Calculated properties

* amorphous In-Ga mixed oxide with a molar In-to-Ga ratio of 3:1, In atom (bonded to 5 O; 2.07 Å from the defect) at an O vacancy (charge +2; the missing O was bonded to 4 In; nearest metals In at 2.1 Å, In at 2.2 Å, In at 2.4 Å, In at 2.6 Å and In at 3.5 Å): r²SCAN (remark: not checked against measurements; a learned potential made the glass; the structure isn't a minimum in HSE06; without the cell's charged background, about 0.2 eV higher per unit of positive charge; with the core hole its sign may differ) initial-state indium 1s core-electron binding energy minus its mean value in the film without defects -0.07 eV, initial-state indium 1s core-electron binding energy minus that of the same atom without the defect -0.19 eV
* In-Ga-Zn oxide (amorphous, 4:1:1 metal atomic ratio), In atom (bonded to 5 O; 3.62 Å from the defect) at interstitial H (charge +1; as a hydroxyl; nearest metals Zn at 2.3 Å, Ga at 2.5 Å, In at 2.6 Å, In at 3.4 Å and In at 3.4 Å): r²SCAN (remark: not checked against measurements; a learned potential made the glass; includes a lasting rearrangement of the glass; without the cell's charged background, about 0.2 eV higher per unit of positive charge; with the core hole its sign may differ) initial-state indium 1s core-electron binding energy minus its mean value in the film without defects 0.27 eV, initial-state indium 1s core-electron binding energy minus that of the same atom without the defect -0.17 eV
* amorphous In2O3, In atom (bonded to 5 O; 3.35 Å from the defect) at interstitial H (charge -1; as H on metal; nearest metals In at 1.9 Å, In at 2.1 Å, In at 2.9 Å, In at 3.3 Å and In at 3.4 Å): r²SCAN (remark: not checked against measurements; a learned potential made the glass; usually not the lowest form at this charge; without the cell's charged background, about 0.2 eV higher per unit of positive charge; with the core hole its sign may differ) initial-state indium 1s core-electron binding energy minus its mean value in the film without defects -0.35 eV, initial-state indium 1s core-electron binding energy minus that of the same atom without the defect 0.07 eV
* In-Ga-Zn oxide (amorphous, 2:1:3 metal atomic ratio), In atom (bonded to 6 O; 3.95 Å from the defect) at interstitial H (charge -1; as a hydroxyl; nearest metals Zn at 2.6 Å, Zn at 2.6 Å, In at 2.6 Å, In at 2.8 Å and In at 2.8 Å): r²SCAN (remark: not checked against measurements; a learned potential made the glass; it may ionize in a larger cell; metals trap two of the electrons, and in HSE06 such forms are almost never as stable as charge +1; includes a lasting rearrangement of the glass; without the cell's charged background, about 0.2 eV higher per unit of positive charge; with the core hole its sign may differ) initial-state indium 1s core-electron binding energy minus its mean value in the film without defects -0.25 eV, initial-state indium 1s core-electron binding energy minus that of the same atom without the defect 0.10 eV
* amorphous In-Zn mixed oxide with a molar In-to-Zn ratio of 5:1, In atom (bonded to 5 O; 3.70 Å from the defect) at an O vacancy (charge +2; the missing O was bonded to 3 In; nearest metals In at 2.3 Å, In at 2.4 Å, In at 2.4 Å, In at 3.2 Å and In at 3.5 Å): r²SCAN (remark: not checked against measurements; a learned potential made the glass; without the cell's charged background, about 0.2 eV higher per unit of positive charge; with the core hole its sign may differ) initial-state indium 1s core-electron binding energy minus its mean value in the film without defects 0.39 eV, initial-state indium 1s core-electron binding energy minus that of the same atom without the defect 0.07 eV
* amorphous In-Ga oxide (In:Ga = 1:1), In atom (neighbours O at 2.03, 2.04, 2.06 and 2.11 Å; nearest metal In at 3.24 Å; 2.44 Å from the defect) at an O vacancy (charge +2; the missing O was bonded to 1 In and 2 Ga; nearest metals In at 2.4 Å, Ga at 2.9 Å, In at 3.3 Å, Ga at 3.4 Å and Ga at 3.5 Å): r²SCAN (remark: not checked against measurements; a learned potential made the glass; includes a lasting rearrangement of the glass; without the cell's charged background, about 0.2 eV higher per unit of positive charge; with the core hole its sign may differ) initial-state indium 1s core-electron binding energy minus its mean value in the film without defects 0.33 eV, initial-state indium 1s core-electron binding energy minus that of the same atom without the defect 0.55 eV
* amorphous In-Zn oxide (In:Zn = 2:1), In atom (bonded to 5 O; 2.66 Å from the defect) at interstitial H (charge +1; as a hydroxyl; nearest metals In at 2.6 Å, Zn at 2.6 Å, In at 2.7 Å, In at 2.7 Å and In at 3.0 Å): r²SCAN (remark: not checked against measurements; a learned potential made the glass; includes a lasting rearrangement of the glass; without the cell's charged background, about 0.2 eV higher per unit of positive charge; with the core hole its sign may differ) initial-state indium 1s core-electron binding energy minus its mean value in the film without defects 0.17 eV, initial-state indium 1s core-electron binding energy minus that of the same atom without the defect -0.20 eV
* In-Ga-Zn oxide (amorphous, 2:3:1 metal atomic ratio), In atom (bonded to 5 O and 1 H; to 7 O without the defect; 2.06 Å from the defect) at an O vacancy with one H 2.9 Å away (charge -1; as H on metal; the missing O was bonded to 2 In and 2 Ga; the metals nearest to the vacant site are Zn at 0.9 Å, In at 2.2 Å, In at 2.4 Å, Ga at 2.6 Å and Zn at 3.4 Å): r²SCAN (remark: not checked against measurements; a learned potential made the glass; metals trap two of the electrons, and in HSE06 such forms are almost never as stable as charge +1; without the cell's charged background, about 0.2 eV higher per unit of positive charge; with the core hole its sign may differ) initial-state indium 1s core-electron binding energy minus its mean value in the film without defects 0.20 eV, initial-state indium 1s core-electron binding energy minus that of the same atom without the defect 0.29 eV